Simulation summary

- nitrided SiO2 on the polar faces of 4H-SiC, Si atom (bonded to 4 C at 1.86 to 1.95 Å; 2.5 Å from the defect's centre; 0.7 Å into the 4H-SiC from the interface at the Si face (0001) of 4H-SiC) at interstitial H (charge 0; spin moment 1 μB; 1.1 Å into the amorphous SiO2 from the interface at the Si face (0001) of 4H-SiC) in a stack: HSE06 ΔSCF (remark: atoms' shifts narrowly missed their lab check; one small model of the interface; the mean of any spin-split line; the frozen core made Si's shifts 12% too large in test molecules) Si 2p BE shift (reference: mean peak position inside defect-free 4H-SiC) -0.05 eV
- SiO$_2$-on-silicon system with (001) substrate orientation, Si atom (bonded to 3 Si at 2.34 to 2.40 Å and 1 As at 2.39 Å; bonded to the added As; 1.9 Å into the Si from the interface) at a Si dangling bond (backed by three Si, a model of the Pb1 centre) with As in place of the Si (charge 0; 0.5 Å into the Si from the interface) in a stack: PBEsol ΔSCF on HSE06 geometries (remark: atoms' shifts narrowly missed their lab check; one small model of the interface; the frozen core made Si's shifts 12% too large in test molecules) change in the same atom's Si 2p binding energy on introducing the defect 0.24 eV, initial-state Si 2p binding energy shift relative to the same atom in the defect-free structure 0.28 eV, final-state contribution to the Si 2p core-level shift relative to the same atom without the defect -0.04 eV
- Si$_4$O$_5$N$_2$-on-silicon system with (001) substrate orientation, Si atom (bonded to 1 H at 1.50 Å and 3 Si at 2.36 to 2.43 Å; bonded to the added H; 0.8 Å into the Si from the interface) at an O vacancy with added H (charge +1; 0.1 Å into the Si from the interface) in a stack: PBEsol ΔSCF on HSE06 geometries (remark: atoms' shifts narrowly missed their lab check; one small model of the interface; the frozen core made Si's shifts 12% too large in test molecules) silicon 2p core-electron binding energy relative to its average inside the Si with the defect absent 0.61 eV, initial-state contribution to the Si 2p core-level shift relative to the mean line position inside the defect-free Si 0.40 eV, core-hole relaxation contribution to the Si 2p photoelectron binding-energy shift, with zero at the mean line inside the defect-free silicon 0.21 eV